crystal, space group, system, functional, result
monoclinic MnZr₂Se₄(001) surface, "C2/m, monoclinic", Se termination above Zr, r2SCAN, local moment on the manganese atoms nearest the surface 4.19 μ_B
tetragonal V₄MoSb₄(210) surface, "I4/m, tetragonal", "VSb (out of V₄MoSb₂) termination above Sb, V₃MoSb (out of V₄MoSb₂) and Sb", r2SCAN, local moment on the vanadium atoms nearest the surface 1.65 μ_B; local moment on the molybdenum atoms nearest the surface 0.64 μ_B
triclinic C₁₀H₈CoN₆O₄S₂(011) surface, "P1̄, triclinic", "a half layer of S termination above a half layer of CN, a half layer of Co, a half layer of CN, a half layer of S and HO", r2SCAN+rVV10, local moment on the cobalt atoms nearest the surface 2.33 μ_B
K2NiF4-type K₂MnF₄(101) surface, -, a half layer of F termination above K, r2SCAN+U, local moment on the manganese atoms nearest the surface 4.13 μ_B